Computed values

## Nb2WMo3 [Cmmm]
OFR2 results
mean density of states in a window of roughly ±0.4 eV centred on EF: 0.549 states/eV per atom

## Nb2IrSi2 [C2/m, #12], Bi at the Si position (Bi_{Si}) (next to 1 Ir, 7 Nb and 1 Si), 1 of 12 replaced
vdW-DF-C09 results
mean density of states in a window of roughly ±0.4 eV centred on EF: 0.507 states/eV per atom